[Stillinger-Weber (force field)] HgZn4Te3S2 (P1): K_0 = 73 GPa
[MACE-MPA-0 (machine-learned potential)] PbTa2 (Cmcm, orthorhombic): K_0 = 185 GPa